Simulation summary

With HSE06 on r2SCAN geometries, we obtain for an In atom (bonded to 5 O; 3.76 Å from the defect) at an O vacancy (charge +2; the missing O was bonded to 2 In and 1 Ga; nearest metals In at 2.2 Å, In at 2.3 Å, Ga at 2.8 Å, Ga at 3.3 Å and Ga at 3.5 Å) in a-In-Ga-O (cation ratio In:Ga = 1:2) (remark: such values missed their lab check, which had only other elements; a learned potential made the glass; includes a lasting rearrangement of the glass) a quadrupole coupling C_Q of ¹¹⁵In of 217 MHz.
Calculations on parallel AbC AbC-stacked bilayer ZnI2 (CdI2-type) (sites lettered from the bottom, anions in capitals) with rev-vdW-DF2 (remark: not checked against measurements) yield an interlayer shear mode of rigid layers of 12.5 cm-1 and an interlayer breathing mode of rigid layers of 24.0 cm-1.
With DD-PBE0 on HSE06 geometries, we obtain for the Hf–Mg complex (Hf_In–Mg_In) in c-In2O3 (charge +1, spin 1/2, on the In site with 6 O at a mean 2.18 Å and the In site with 6 O at a mean 2.19 Å, about C1 symmetry) a net spin on all the Hf atoms of 0.00 electrons, a net spin on all the In atoms of -0.03 electrons, a net spin on all the Mg atoms of 0.00 electrons and a net spin on all the O atoms of 1.03 electrons.
With ωB97M-V//ωB97X-D3(BJ), we obtain for Sc(tBu)Cl2 + e⁻ → ScCl2 + (CH3)3C⁻ (gas phase) (remark: not checked against measurements; unsure, as CCSD(T) disagrees) a thermochemical threshold energy at 0 K of 2.71 eV.
With PBE0-D3(BJ) on r2SCAN+rVV10 geometries, we obtain for the reaction Al-N + H2 → Al-H + H-N of one molecule with one Al-N bond in amorphous Al3O3N (at one 1.89 Å bond picked as typical, with the attacked Al bonded to 1 O and 3 N, and the leaving N to 4 Al at angles of 82°, 88° and 114° to the bond) (remark: barely checked against measurements; a learned potential made the glass; other bonds change too; probably about 0.2 eV too low, to judge by coupled cluster on molecules; the search is unsure in glasses with a metal; the attacked bond doesn't fully break) a transition-state energy (relative to the free gas and the empty glass) of 2.77 eV and an activation barrier (from the molecule's lowest state beside the bond) of 0.84 eV.
With PBEsol on rescaled r2SCAN geometries, we obtain for a free-standing 3.03 nm thick (111) film of OsAl in Pm-3m (35 atomic layers, both faces Al-terminated) (remark: this method missed its lab check on elements' work functions) a work function of 4.78 eV.
With RPBE on r2SCAN geometries, we obtain for Cr diffusion via vacancies in Os in No. 194 (on Os's site, paired with a vacancy of Os) a magnetic moment of Cr (in the lowest state) of 0 μB.
With rev-vdW-DF2, we obtain for cyclo[CCCCHCH] ring on Al-terminated D0₂₃-structured ZrAl3(110) a shortest bond from adsorbate C to surface Al of 1.97 Å, a shortest bond from adsorbate C to surface Zr of 2.47 Å, a longest C-C bond length within the adsorbate of 1.52 Å and a C-H bond length within the adsorbate of 1.09 Å.
Calculations on the band of the antisymmetric deformation of CH3 bonded to Al (2 modes per cell) at the reacting site before the step O-AlMe(OiPr)* + H2O → O-Al(OH)(OiPr)* + CH4 (earlier: AlMe2(OiPr) monomer binds at O-H and loses Me as CH4) on OH-terminated amorphous InGaZnO4 (6.9 OH nm⁻²) (1.2 nm² cell) with rev-vdW-DF2 (remark: such values missed their lab check in r2SCAN+rVV10; one small patch, and a learned potential made the glass) yield a harmonic wavenumber (intensity-weighted mean) of 1401 cm-1.
Calculations on thermal-mode ALD of CoSi2, step 1 CoCl2, step 2 SiH4, on the Si-terminated CoSi2(111) growth surface (doses: 10 Pa for 2 s then 100 Pa for 10 s, with 5 s purges) with a mean-field microkinetic model on r2SCAN+rVV10//rev-vdW-DF2 (worse than guessing on published processes) (remark: this model missed its lab check; growth may be false or begin too cold, as the functionals may put it too far downhill; growth from the precursor alone may be false; some by-products' volatility is assumed; saturation is unsure, as dense layers rebuild the surface; the window has gaps; a dose's limit may be the assumed depth at some temperatures; near this end, growth that counts as self-limited may still rise with the dose) yield a highest temperature of the ALD window (scanned from 50 to 400 °C) of 400 °C.
Calculations on the Si-H bond of Si(OH)3-H broken by aqueous HF2⁻ in the presence of NH4⁺ (3 further explicit waters, etchant at 1 mol/L, its parts already together, associative path) with LC-ωPBE-D3(BJ)/SMD//B3LYP-D4 (remark: this method missed its lab check) yield a Gibbs energy of the reactant complex relative to the separated reactants (25 °C) of 10.1 kJ/mol, a Gibbs energy of the first transition state relative to the separated reactants (Si-F forms, 25 °C) of 56.1 kJ/mol, a Gibbs energy of the intermediate relative to the separated reactants (adduct, 25 °C) of 30.5 kJ/mol, a Gibbs energy of the second transition state relative to the separated reactants (Si-H breaks and H transfer, 25 °C) of 67.7 kJ/mol and a Gibbs energy of the product complex relative to the separated reactants (25 °C) of -75.1 kJ/mol.
Calculations on an O atom (bonded to 1 Si at 1.54 Å and 1 Ga at 1.85 Å with an angle of 155°; 2.6 Å from the defect's centre; 1.0 Å into the amorphous SiO2 from the interface at the Ga face (0001) of GaN) at an O vacancy (charge +2; 0.7 Å into the amorphous SiO2 from the interface at the Ga face (0001) of GaN) in a stack of SiO2 on the polar faces of GaN with HSE06 ΔSCF (remark: atoms' shifts narrowly missed their lab check; one small model of the interface) yield a core-level O 1s binding-energy shift (relative to the same atom without the defect) of 2.38 eV.
With r2SCAN+rVV10, we obtain for the reaction Si-H* + PO(OMe)3 → Si-PO(OMe)2* + MeOH (ligand exchange on a hydrogen-ended surface) on 2×1-reconstructed Si(100) surface with each dimer atom capped by a single hydrogen atom (1.18 nm² cell) a zero-point correction to the activation barrier (from the adsorbed state) of -0.02 eV, a zero-point correction to the transition-state energy (relative to the separated reactants) of -0.01 eV, a zero-point correction to the adsorption energy before reaction of 0.01 eV and a zero-point correction to the reaction energy (from the separated reactants to the separated products) of 0.01 eV.
With PBEsol ΔSCF on r2SCAN+rVV10 geometries, we obtain for a surface Ta atom (bonded to H and 10 Ta; level with the adsorbate-free surface's top heavy atom) beside reacted SiMe2(NMe2)2 (split into C4H12NSi (on Ta), C2H5N (on Ta) and H (on Ta)) on bare Ta(110) surface (coverage 0.81 per nm²) (remark: its lab check passed, but had no case like this; other products may be lower) a core-level Ta 4f7/2 binding energy (from the Fermi level, calibrated to one measured line) of 21.89 eV and a core-level Ta 4f7/2 binding-energy shift (relative to the substrate's own line) of 0.32 eV.
Calculations on the reaction H(surface) + HCl(g) → Cl(surface) + H2(g) on partially Cl-substituted Ge(111):H (one H per top Ge atom, 2.4 H nm⁻² exchanged for Cl) (1.25 nm² cell) with HSE06//r2SCAN+rVV10 (remark: r2SCAN+rVV10 missed its lab check on metals) yield a mean reaction energy (from zero up to this coverage) of -0.53 eV and a mean reaction energy (from 0.8 per nm² up to this coverage) of -0.52 eV.
Calculations on the Ti–Y complex (Ti_Hf–Y_Zr) in ZrHfO4 in No. 7 (polar orthorhombic phase, Hf and Zr in alternate (001) planes, charge 0, spin 1/2, about C1 symmetry, nucleus: Ti with 7 O at 1.93 to 2.29 Å, part of the defect, 2.03 Å from the atom with the most spin) with DD-PBE0 on HSE06 geometries (remark: a lower, rearranged state exists) yield a net spin on the atom (in its Voronoi cell) of -0.044 electrons.
Calculations on a Ga atom (bonded to 4 O; 3.52 Å from the defect) at an O vacancy holding one H (charge -1; as H on metal; the missing O was bonded to 3 Ga; nearest metals Ga at 1.7 Å, Ga at 1.8 Å, Ga at 2.2 Å, Zn at 2.9 Å and Ga at 3.1 Å) in a-Ga-Zn-O (cation ratio Ga:Zn = 2:1) with LAK on r2SCAN geometries (remark: such values missed their lab check; a learned potential made the glass; metals trap two of the electrons) yield a quadrupole coupling C_Q of ⁷¹Ga of 14.0 MHz.
Calculations on In on Zn's site next to a vacancy of O in wurtzite ZnO in P63mc (net spin 0 μB at charge +3 and 1 μB at charge +2, in a metastable form at charge +3) with r²SCAN (remark: one charge is never the lowest (negative U); the pair isn't bound at some charges; one charge would lose its carrier to a band; such values missed their lab check) yield an emission width at 0 K (electron capture at charge +3) of 0.35 eV.
With PBEsol on HSE06 geometries, we obtain for the Si–vacancy complex (Si_B–Va_B) in cubic BN (charge +1, spin 3/2, about Cs symmetry, nucleus: B with 4 N at 1.53 to 1.58 Å, 3.1 Å from the atom with the most spin, mean of 4 alike) an isotropic ¹¹B hyperfine coupling a of -4.82 MHz, an axial ¹¹B hyperfine coupling b (A∥ = a + 2b) of 0.93 MHz, a quadrupole coupling eQVzz/h of ¹¹B of 0.29 MHz and a net spin on the atom (in its Voronoi cell) of 0.001 electrons.
Calculations on a shorted capacitor of wurtzite Ga0.67Sc0.33N (0001) between W(110) electrodes (8 cation planes thick, ordered alloy with zigzag chains of the rarer cation, bcc W strained to fit the film, single domain) with PBEsol on r2SCAN+rVV10 geometries (remark: the same calculation in r2SCAN+rVV10 missed its lab check; an interface reacted; includes any change in the interface's bonding) yield a change in the electron barrier on polarization switching (pointing away from the electrode minus toward it) of -0.62 eV.
With HSE, we obtain for the Hf–Hf complex (Hf_Si–Hf_Si) in α-quartz SiO2 in No. 154 (in its lowest form at each charge) (remark: the pair may not be bound; not checked against measurements) a transition level above valence band (0/-1) of 7.07 eV, a pressure coefficient of the transition level's height above the valence band (0/-1) of 45 meV/GPa and a pressure coefficient of the transition level's depth below the conduction band (0/-1) of 61 meV/GPa.
With r²SCAN, we obtain for the C–Sr complex (C_O–Sr_Hf) in HfO2 in No. 29 (charge -2, at a 4-fold site of O, C1 symmetry, local vibrational mode: the only one, an asymmetric Hf-C-Hf stretch) a share of the mode's kinetic energy (on the defect's C) of 0.88.
Calculations on Zr-site Ir (Ir_Zr) in ZrSi2 in No. 63 (rich limits set by the pure elements or spontaneous vacancies, ignoring other compounds) with PBEsol on r2SCAN geometries (remark: not checked against measurements) yield a solution energy (Zr-rich, Ir from bulk Ir) of 2.68 eV and a solution energy (Si-rich, Ir from bulk Ir) of 0.40 eV.
With r2SCAN+rVV10, we obtain for an MFM capacitor at V = 0 (film: Pca21 Hf0.5Zr0.5O2 (001), both electrodes: IrO2 (100) with O termination) (8 cation planes thick, ordered alloy, rutile IrO2 strained to fit the film, abrupt single-domain model, polarization counted from cubic fluorite, with 1 O added for each outermost cation at its top interface, polarized away from the top interface) (remark: not checked against measurements; the film became distorted at an interface; the reference film became distorted at an interface) a shift of the top interface's electron barrier from the stoichiometric interface's of 0.27 eV.